First-principles data

According to optB88-vdW+SOC, Al₄CoAg₅ (P4/mmm) has a N(E) within ~0.2 eV of EF of 0.507 states/eV per atom, a maximum local spin moment of 1.273 Bohr magnetons and a highest atom-resolved orbital moment mL in absolute value of 0.135 Bohr magnetons.
According to r²SCAN, Zn₆NiIr (Pmm2) has a mean atomic volume of 13.2 Å³ per atom.
At the PBEsol level, AlHg₂La (Fm3̄m) shows a polycrystalline longitudinal sound velocity of 2.820 km/s, a transverse elastic wave velocity in the polycrystal of 0.846 km/s and a θD^el of 100.1 K.
At the HSE06 level, Al₂BaGeO₆ (R3̄) shows a calculated direct band gap of 5.946 eV and an orientationally averaged effective hole mass (harmonic average) of 1.748 m₀.